{"compound": "AlGaIn2P4", "space_group": "No. 8", "method": "PET-OMat-S (machine-learned potential)", "average volume per atom [A^3/atom]": 23.6}
{"compound": "cesium magnesium tribromide (CsMgBr3)", "space_group": "No. 194", "method": "PET-MAD-S 1.6+D3(BJ) (machine-learned potential)", "formation energy [eV/atom]": -2.10}